Task: estimate the PBEsol result for Ru<sub>3</sub>Rh<sub>3</sub>Co<sub>2</sub> in R-3m.
Answer: density of states within about 0.2 eV of the Fermi level 1.294 states/eV per atom, spin polarisation near the Fermi level -6.76 %, shear modulus (Hill average) 164.6 GPa, Young's modulus (Hill average) 414.1 GPa, elastic constant C11 550.3 GPa and elastic constant C12 181.2 GPa

Task: estimate the HSE06 result for the (110) CrPd<sub>3</sub>Au surface in C2/c (8.6 Å thick) (remark: not the ground state).
Answer: density of states within about 0.2 eV of the Fermi level 0.226 states/eV per atom, spin polarisation near the Fermi level -2.36 % and largest spin moment on one atom 3.780 μB

Q: What does v2-sregTM give for the (100) Pd<sub>5</sub>In<sub>2</sub>Ge surface in Pbam (11.2 Å thick)?
A: The density of states within about 0.2 eV of the Fermi level is 0.367 states/eV per atom.

Task: estimate the rev-vdW-DF2 result for the (110) Ti<sub>4</sub>IrRh surface in P4/mmm (8.6 Å thick).
Answer: density of states within about 0.2 eV of the Fermi level 1.074 states/eV per atom

Task: estimate the LDA result for the (111) Sc<sub>6</sub>In<sub>2</sub>O surface in Fm-3m (20.5 Å thick).
Answer: density of states within about 0.2 eV of the Fermi level 1.196 states/eV per atom

Q: What does HSE06 give for the (10-10) Sc<sub>6</sub>Zr<sub>2</sub>Ag surface in P-62m (14.6 Å thick)?
A: The density of states within about 0.2 eV of the Fermi level is 1.102 states/eV per atom.

Q: What does r²SCAN give for the (100) TiVGe surface in Pnma (9.9 Å thick) (remark: doubtful: the cells may be in different spin or electronic states, so their differences needn't come from the stated change)?
A: The density of states within about 0.2 eV of the Fermi level is 0.715 states/eV per atom.

Task: estimate the LDA result for the (100) surface of HfVGa in P4/nmm (7.4 Å film).
Answer: density of states within about 0.2 eV of the Fermi level 1.118 states/eV per atom

Task: estimate the r²SCAN result for the (100) NbNiSi surface in P4/nmm (3.5 Å thick).
Answer: density of states within about 0.2 eV of the Fermi level 0.752 states/eV per atom

Q: What does vdW-DF3-opt2 give for the (100) ZrTaSi surface in P4/nmm (3.8 Å thick)?
A: The density of states within about 0.2 eV of the Fermi level is 1.178 states/eV per atom.

Task: estimate the rev-vdW-DF2 result for the (001) Rh<sub>2</sub>Pt surface in I4/mmm (11.5 Å thick).
Answer: density of states within about 0.2 eV of the Fermi level 1.825 states/eV per atom

Q: What does PBEsol give for the (001) ScGe<sub>3</sub> surface in Cmcm (5.7 Å thick) (remark: doubtful)?
A: The density of states within about 0.2 eV of the Fermi level is 0.620 states/eV per atom.

Q: What does r2SCAN+SOC give for the (001) surface of TiTaB3 in Cmcm (6.1 Å film)?
A: The density of states within about 0.2 eV of the Fermi level is 0.387 states/eV per atom.

Task: estimate the r2SCAN+SOC result for the (001) La<sub>3</sub>GeS<sub>2</sub> surface in Immm (18.8 Å thick).
Answer: density of states within about 0.2 eV of the Fermi level 0.352 states/eV per atom

Q: What does LDA give for a (001) thin film of Pd<sub>2</sub>Ni (thickness ≈ 12 Å, indexed as {110} in the underlying cubic cell, Cu substituted for the outermost Pd)?
A: The density of states within about 0.2 eV of the Fermi level is 1.512 states/eV per atom, the spin polarisation near the Fermi level is -65.03 % and the largest spin moment on one atom is 0.794 μB.

Q: What does HSE06 give for the (110) surface of V4W3Mn in P4/mmm (10.6 Å film)?
A: The density of states within about 0.2 eV of the Fermi level is 0.596 states/eV per atom.

Task: estimate the r2SCAN+D3(BJ)-ATM result for SrZn in Pnma.
Answer: density of states within about 0.2 eV of the Fermi level 0.811 states/eV per atom

Q: What does PBEsol give for HfZr3N2 in Amm2?
A: The density of states within about 0.2 eV of the Fermi level is 0.487 states/eV per atom.

Task: estimate the PBEsol result for HfNiGe2 in P4/nmm.
Answer: density of states within about 0.2 eV of the Fermi level 0.591 states/eV per atom, shear modulus (Hill average) 75.98 GPa, Young's modulus (Hill average) 192.8 GPa, elastic constant C11 221.2 GPa, elastic constant C12 89.88 GPa and elastic constant C13 106.9 GPa

Q: What does HSE06 give for the (10-10) surface of La6RhSn2 in P-62m (22.0 Å film)?
A: The density of states within about 0.2 eV of the Fermi level is 0.763 states/eV per atom.

Task: estimate the r²SCAN result for the (101) HfMoSi<sub>4</sub> surface in P4/mmm (12.0 Å thick).
Answer: density of states within about 0.2 eV of the Fermi level 0.428 states/eV per atom

Task: estimate the mBEEF result for the (100) surface of Mg4CuZn in I422 (6.5 Å film) (remark: doubtful).
Answer: density of states within about 0.2 eV of the Fermi level 0.405 states/eV per atom

Q: What does LDA give for the (0001) Ag<sub>3</sub>Ga<sub>2</sub> surface in R-3 (10.7 Å thick)?
A: The density of states within about 0.2 eV of the Fermi level is 0.287 states/eV per atom.

Task: estimate the optB86b-vdW result for the (100) ScIrGa surface in Pnma (6.3 Å thick).
Answer: density of states within about 0.2 eV of the Fermi level 0.642 states/eV per atom